{"compound": "Al3BAs2P2", "space_group": "No. 8", "method": "rev-vdW-DF2", "enthalpy of mixing ΔH_mix from the Cm end members Al3BAs4 and Al3BP4 [meV/atom]": -6.426}
{"compound": "Al3BAsP3", "space_group": "No. 8", "method": "HSE06 hybrid DFT", "remark": "doubtful: it includes the strain energy of another functional's geometry", "enthalpy of mixing ΔH_mix from the Cm end members Al3BAs4 and Al3BP4 [meV/atom]": -26.30}